At the DFT (r2SCAN) level, O interstitial in a Mo(110)/monoclinic HfO2(010)/Mo(110) stack (monoclinic HfO2 side of interface 1, 6.2 Å from the outer electrode plane, sheet density 9.4×10¹³ cm⁻²) (remark: one site in one model; the defect moves or rebonds away from this site) shows a Bader charge transfer from defect to electrode, in electrons gained by the electrode of -0.76, a net atomic charge of O from Bader analysis of -1.34 e and a shortest bond distance from the O atom, to a neighboring Hf of 2.060 Å. According to LAK, Ti on Al's site in a stack of amorphous Al2O3 between Mo(110) electrodes with 6.2 more O per nm² (9.4 Å from the electrode's outer plane at interface 2, in the amorphous Al2O3, at a site bonded to 4 O, 8.9×10¹³ per cm²) (remark: one site in one model; a level is partly filled, so the charge isn't a whole one) has a Bader charge transfer from defect to electrode, in electrons gained by the electrode of 0.16 and a net atomic charge of Ti from Bader analysis of 2.09 e. According to hybrid DFT (HSE06), N_O in the TiN(001)/m-HfO2(010)/TiN(001) stack with 3.7 excess O per nm² (interface 1, m-HfO2 side, 4.3 Å from the electrode's surface plane, site bonded to 3 Hf, 9.4×10¹³ /cm²) (remark: one site in one model) has a Bader charge transfer from defect to electrode, in electrons gained by the electrode of -0.37, a shortest bond distance from the N atom, to a neighboring Hf of 2.030 Å and a net atomic charge of N from Bader analysis of -1.77 e. According to hybrid DFT (HSE06), La on Si's site in a stack of amorphous HfO2 and amorphous SiO2 between TiN(001) electrodes with 1.7 more O per nm² (3.5 Å from the electrode's outer plane at interface 2 (with the amorphous SiO2), in the amorphous SiO2, at a site bonded to 4 O, 8.6×10¹³ per cm²) (remark: one site in one model; the defect moves or rebonds away from this site; includes another atom's leaving its site) has a Bader charge transfer from defect to electrode, in electrons gained by the electrode of -0.38 and a net atomic charge of La from Bader analysis of 2.27 e. At the LAK level, interstitial O in a stack of amorphous Al2O3 between Ru(0001) electrodes (3.6 Å from the electrode's outer plane at interface 1, in the amorphous Al2O3, 10.5×10¹³ per cm²) (remark: one site in one model; the defect moves or rebonds away from this site) shows a Bader charge transfer from defect to electrode, in electrons gained by the electrode of -1.06 and a net atomic charge of O from Bader analysis of -1.74 e.